According to PET-MAD-S 1.6 (machine-learned potential), La5ScRh2Zn4 [I4mm] has a largest normal-mode wavenumber at the simulation cell's Brillouin-zone center of 173.5 cm-1. At the DFT-PBEsol level, SeO3 [R-3c] shows a largest normal-mode wavenumber at the simulation cell's Brillouin-zone center of 670.8 cm-1. At the DFT-r2SCAN level, HgAl2Se2 [C2/m] shows a largest normal-mode wavenumber at the simulation cell's Brillouin-zone center of 460.8 cm-1. At the DFT-PBEsol level, CsBrCl [C2/m] shows a largest normal-mode wavenumber at the simulation cell's Brillouin-zone center of 242.8 cm-1. At the DFT-r2SCAN level, ordered K0.75Na0.25CN [Fmm2] shows a largest normal-mode wavenumber at the simulation cell's Brillouin-zone center of 2154 cm-1. At the DFT-HSE06 level, ordered BeSi0.5Ge0.5P1.5Sb0.5 [P1] shows a largest normal-mode wavenumber at the simulation cell's Brillouin-zone center of 593.1 cm-1 and an energy of mixing ΔE_mix (reference states: Be2Ge2P3Sb and Be2Si2P3Sb, both in space group C2) of 0.500 meV/atom. According to PET-OMAD-S (machine-learned potential), ordered Hf0.5Ti0.5RhAs [P-4m2] has a largest normal-mode wavenumber at the simulation cell's Brillouin-zone center of 264.1 cm-1 and an energy of mixing ΔE_mix (reference states: TiRhAs and HfRhAs, both in space group F-43m) of 6.532 meV/atom. At the SevenNet-l3i5 (machine-learned potential) level, ZrTiCl5F [I4mm] (remark: not the ground state) shows a largest normal-mode wavenumber at the simulation cell's Brillouin-zone center of 381.9 cm-1. According to DFT-PBEsol, GaAl3Sb4 [Pmm2] has a largest normal-mode wavenumber at the simulation cell's Brillouin-zone center of 328.7 cm-1. At the DFT-HSE06 level, CaMg2Al2Se6 [P1] shows a largest normal-mode wavenumber at the simulation cell's Brillouin-zone center of 384.8 cm-1. At the DFT-r2SCAN level, Na2LaBiTeS3 [Pm] shows a largest normal-mode wavenumber at the simulation cell's Brillouin-zone center of 247.6 cm-1 and an energy of mixing ΔE_mix (reference states: Na2LaBiTe4 and Na2LaBiS4, both in space group P2/m) of 10.47 meV/atom. At the DFT-HSE06 level, Ba2P [I4/mmm] shows a largest normal-mode wavenumber at the simulation cell's Brillouin-zone center of 216.4 cm-1.